Computed values

1. NaN3 (R-3m), at 3 GPa: DFT (LDA) calculated smallest direct gap 4.208 eV